Simulation summary

Crystal & Symmetry & Case & Functional & Remark & Formation enthalpy [eV] \\
\hline
TiWSi4 & F222 & neutral W vacancy, 36-atom cell, from the pure elements & rev-vdW-DF2 & doubtful: it includes the strain energy of another functional's geometry & 2.4 \\
hexagonal lutetium disilicide & - & neutral vacant Lu site, 36-atom supercell, Si-rich conditions & PBE+D3 & doubtful: it includes the strain energy of another functional's geometry & 1.6 \\